Simulation summary

DFT-PBEsol predicts that trigonal Ga$_3$N$_2$As (P3m1) (same cell size and shape as Ga$_3$N$_2$P) has a mean distance to the nearest neighbour of 2.003 Å and a mean distance from the As site to its 4 nearest neighbours of 2.315 Å.
DFT-PBEsol gives a two-dimensional (2D) nanosheet of HfSnSeS$_3$ (uniaxial Δa/a$_0$ = +2% at fixed transverse dimensions, with a the shortest lattice vector) a mean distance to the nearest neighbour of 2.573 Å, a height between the outermost atoms of 3.255 Å, a shortest distance from Se to its first shell of neighbours of 2.670 Å and a longest distance from Se to its first shell of neighbours of 2.712 Å.
DFT-PBEsol predicts that tetragonal PbZr$_2$CGe$_2$ (I$\bar{4}$m2) (same cell size and shape as SnZr$_2$CGe$_2$) has a mean distance to the nearest neighbour of 2.415 Å and a mean distance from the Pb site to its 4 nearest neighbours of 2.669 Å.
DFT-PBE gives trigonal BaSr$_2$Ti$_2$SnO$_9$ (P3m1) ((11$\bar{2}$0)-plane biaxial strain: +3%, cell clamped out of plane) a mean distance to the nearest neighbour of 2.110 Å, a shortest distance from Ba to its first shell of neighbours of 2.840 Å and a longest distance from Ba to its first shell of neighbours of 3.138 Å.
DFT-PBEsol predicts that Y3Sc2InN6 (Pm) (+1.8% shear strain between [100] and [010]) has a mean distance to the nearest neighbour of 2.285 Å, a shortest distance from Sc to its first shell of neighbours of 2.235 Å and a longest distance from Sc to its first shell of neighbours of 2.374 Å.
PBE+D3(BJ) predicts that rhombohedral TlInS$_3$ (R3m) ((0001)-plane biaxial strain: +2%, cell clamped out of plane) has a mean distance to the nearest neighbour of 2.643 Å, a shortest distance from Tl to its first shell of neighbours of 2.612 Å and a longest distance from Tl to its first shell of neighbours of 2.959 Å.
DFT (r2SCAN) predicts that trigonal InGa$_2$BN$_4$ (P3m1) (same cell size and shape as InAl$_2$BN$_4$) has a mean distance to the nearest neighbour of 1.790 Å and a mean distance from the Ga site to its 4 nearest neighbours of 1.900 Å.
DFT-PBEsol gives orthorhombic ordered PbZr$_{0.5}$Ti$_{0.5}$O$_3$ (Pmm2) ((001)-plane biaxial strain: -2.25%, cell clamped out of plane) a mean distance to the nearest neighbour of 2.020 Å, a shortest distance from O to its first shell of neighbours of 1.769 Å and a longest distance from O to its first shell of neighbours of 2.065 Å.
DFT-PBEsol gives orthorhombic stannic oxide (Pca2$_1$) (same cell size and shape as ZrO$_2$) a mean distance to the nearest neighbour of 2.011 Å and a mean distance from the Sn site to its 7 nearest neighbours of 2.185 Å.
DFT-PBEsol predicts that monoclinic Mg$_3$Cd$_3$S$_4$Se$_2$ (Cm) (under +3.38% shear between [010] and [001]) has a mean distance to the nearest neighbour of 2.641 Å, a shortest distance from Se to its first shell of neighbours of 2.701 Å and a longest distance from Se to its first shell of neighbours of 2.785 Å.
DFT (LDA) predicts that CsKCrF6 (F-43m) (on the lattice of CsKMoF6) has a mean distance to the nearest neighbour of 2.080 Å and a mean distance from the Cr site to its 6 nearest neighbours of 1.816 Å.
DFT-PBEsol gives rhombohedral Ta$_3$WC$_4$ (R$\bar{3}$m) (uniaxial strain ∥ [0001]: +2%, transverse dimensions constant) a mean distance to the nearest neighbour of 2.216 Å, a shortest distance from Ta to its first shell of neighbours of 2.224 Å and a longest distance from Ta to its first shell of neighbours of 2.237 Å.
DFT-PBEsol gives GeSi2O6 (C2) (+2.4% biaxial strain in the (001) plane, other dimensions held) a mean distance to the nearest neighbour of 1.636 Å, a shortest distance from Ge to its first shell of neighbours of 1.741 Å and a longest distance from Ge to its first shell of neighbours of 1.742 Å.
DFT-PBEsol gives a two-dimensional (2D) nanosheet of germanium monosulfide (strained -1.2% along both in-plane axes) a mean distance to the nearest neighbour of 2.380 Å, a height between the outermost atoms of 2.406 Å, a shortest distance from S to its first shell of neighbours of 2.380 Å and a longest distance from S to its first shell of neighbours of 2.500 Å.
DFT-PBEsol gives rhombohedral ordered InGa$_{0.5}$Al$_{0.5}$O$_3$ (R3) ((0001)-plane biaxial strain: +2.4%, cell clamped out of plane) a mean distance to the nearest neighbour of 2.012 Å, a shortest distance from In to its first shell of neighbours of 2.119 Å and a longest distance from In to its first shell of neighbours of 2.321 Å.
DFT-PBEsol gives tetragonal LaSc$_2$S$_4$Br (P4/mmm) (under +4.5% shear between [001] and [100]) a mean distance to the nearest neighbour of 2.551 Å, a shortest distance from Br to its first shell of neighbours of 2.582 Å and a longest distance from Br to its first shell of neighbours of 2.582 Å.